With a mean-field microkinetic model on RPBE//rev-vdW-DF2 (worse than guessing on published processes), we obtain for Ir growth on Ir(111) by thermal ALD with the Ir(C2H4)2(acac)–O2–H2 pulsing sequence (doses: 10 Pa for 2 s then 100 Pa for 10 s then 100 Pa for 10 s, with 5 s purges, acac: acetylacetonate) (remark: this model missed its lab check; the model has no sink for the precursor's carbon, so any that stays limits growth; etching; that may be false, as this functional puts deposition too far uphill; etching may be this functional's error) a net areal density of Ir atoms added per cycle at 100 °C of -40 atoms/nm², a net areal density of Ir atoms added per cycle at 200 °C of -1300 atoms/nm², a net areal density of Ir atoms added per cycle at 300 °C of -12000 atoms/nm² and a net areal density of Ir atoms added per cycle at 400 °C of -49000 atoms/nm².

Calculations on two-step thermal ALD of IrSi on the Si termination of IrSi(011) (axis convention b < a < c) with the CpIr(η2-C2H4)2 half-cycle followed by the SiH3CH3 half-cycle (doses: 10 Pa for 2 s then 100 Pa for 10 s, with 5 s purges) with a mean-field microkinetic model on RPBE//rev-vdW-DF2 (worse than guessing on published processes) (remark: this model missed its lab check; growth from the precursor alone may be false; the model has no sink for the precursor's carbon, so any that stays limits growth; no growth of IrSi; that may be false, as this functional puts deposition too far uphill) yield a net areal density of Ir atoms added per cycle at 400 °C of 0.00 atoms/nm² and a net areal density of Si atoms added per cycle at 400 °C of 0.00 atoms/nm².